Crystal & Symmetry & Theory & Result \\
\hline
Sc2CaO4 & Pnma & r²SCAN & maximum eigenvalue of the hole effective-mass tensor 4.68 mₑ; splitting between the top two valence bands at the VBM 0.10 eV; smallest vertical gap to the next band up among states near the conduction band edge 0.20 eV; minimum splitting between the top two valence bands near the VBM 0.00 eV; splitting between the spin-up and spin-down conduction band minima 0.00 eV; abs(E_v↑ − E_v↓) 0.00 eV \\
AlGaK2Te4 & I-42m & G0W0 with spin-orbit coupling & theoretical E_gap 2.29 eV \\
Hf2Se & P6_3/mmc & GGA-PBEsol & ρ_max/ρ_min over crystal directions 2.99; electron-phonon resistivity at room temperature along the direction of highest conductivity 43.98 uOhm cm; line resistivity at 8 nm linewidth and 300 K (square cross-section) 65.1 uOhm cm; Drude relaxation time at room temperature 14.3 fs; plasma frequency (PBEsol) 2.46 eV; phonon-limited electrical resistivity at 77 K from the Ziman formula 10.88 uOhm cm \\
MgGe2Se2 & P-3m1 & r²SCAN+rVV10 & mean atomic volume 23.5 Å3/atom \\